Simulation summary

[DFT-HSE06] wurtzite GaN in P63mc, Pd on Ga's site, charge 0, spin 3/2, about C3v symmetry, nucleus: Ga with 4 N at 1.93 to 1.95 Å, 3.21 Å from the atom with the most spin, mean of 6 alike (remark: the isotropic part lacks core polarization): isotropic ⁶⁹Ga hyperfine coupling a = -8.70 MHz, axial ⁶⁹Ga hyperfine coupling b (A∥ = a + 2b) = -0.66 MHz